First-principles data

At the r2SCAN+rVV10 level, orthorhombic Rb$_2$AgAlSb$_2$ (space group No. 72) shows a total magnetic moment per atom of 0.00 Bohr magnetons per atom. According to DFT (r2SCAN), tetragonal MgInSe$_2$ (space group No. 123) has a total magnetic moment per atom of 0.00 Bohr magnetons per atom. According to DFT (r2SCAN), rhombohedral OsSi$_7$ (space group No. 148) has a total magnetic moment per atom of 0.00 Bohr magnetons per atom. According to r2SCAN+D4, triclinic Te$_3$SeO$_8$ (space group No. 2) has a total magnetic moment per atom of 0.00 Bohr magnetons per atom. According to HSEsol, MgAl2Te4 (space group I-4) has a total magnetic moment per atom of 0.00 Bohr magnetons per atom. At the DFT (r2SCAN) level, orthorhombic Pd$_5$Au$_2$O$_8$ (space group No. 21) shows a total magnetic moment per atom of 0.00 Bohr magnetons per atom. According to DFT (r2SCAN), LiTi6N7 (space group R-3) has a total magnetic moment per atom of 0.00 Bohr magnetons per atom. At the r2SCAN+rVV10 level, trigonal ordered Al$_2$Ge$_{0.5}$Si$_{0.5}$Te (space group No. 156) shows a total magnetic moment per atom of 0.00 Bohr magnetons per atom. According to DFT (r2SCAN), hexagonal SrHg$_3$Ti$_4$O$_{12}$ (space group No. 193) has a total magnetic moment per atom of 0.00 Bohr magnetons per atom. At the DFT (r2SCAN) level, Zr2TiB6 (space group P6/mmm) shows a total magnetic moment per atom of 0.00 Bohr magnetons per atom. According to DFT (r2SCAN), tetragonal LaPd$_2$B$_2$C (space group No. 139) has a total magnetic moment per atom of 0.00 Bohr magnetons per atom. According to DFT (r2SCAN), tetragonal AgIn$_5$ (space group No. 123) has a total magnetic moment per atom of 0.00 Bohr magnetons per atom. At the r2SCAN+rVV10 level, trigonal PtHfS$_4$ (space group No. 164) shows a total magnetic moment per atom of 0.00 Bohr magnetons per atom. At the r2SCAN+rVV10 level, rhombohedral Y$_2$AgInTe$_4$ (space group No. 160) shows a total magnetic moment per atom of 0.00 Bohr magnetons per atom. According to r2SCAN+U+rVV10, orthorhombic LuCuO$_3$ (space group No. 62) has a total magnetic moment per atom of 0.00 Bohr magnetons per atom. According to hybrid DFT (HSE06), GaAlN2 (space group P3m1) has a total magnetic moment per atom of 0.00 Bohr magnetons per atom. According to r2SCAN+rVV10, tetragonal Hg$_2$PtSnSe$_4$ (space group No. 82) has a total magnetic moment per atom of 0.00 Bohr magnetons per atom. At the PBE0 level, triclinic Ba$_9$Si$_{12}$O$_{15}$(CN$_2$)$_6$N$_8$ (space group No. 1) shows a total magnetic moment per atom of 0.00 Bohr magnetons per atom. At the hybrid DFT (HSE06) level, tetragonal ZnSiSb$_2$ (space group No. 122) shows a total magnetic moment per atom of 0.00 Bohr magnetons per atom. According to DFT (r2SCAN), triclinic K$_4$NaLiP$_{18}$ (space group No. 1) has a total magnetic moment per atom of 0.00 Bohr magnetons per atom. At the r2SCAN+rVV10 level, tetragonal Li$_2$BaSiTe$_4$ (space group No. 121) shows a total magnetic moment per atom of 0.00 Bohr magnetons per atom. According to DFT (r2SCAN), monoclinic BeAl$_2$Ta$_2$O$_9$ (space group No. 9) has a total magnetic moment per atom of 0.00 Bohr magnetons per atom. At the rev-vdW-DF2 level, cubic NF$_3$ (space group No. 203) shows a total magnetic moment per atom of 0.00 Bohr magnetons per atom. At the r2SCAN+rVV10 level, tetragonal Bi$_4$Ti$_4$O$_{13}$Se (space group No. 82) shows a total magnetic moment per atom of 0.00 Bohr magnetons per atom.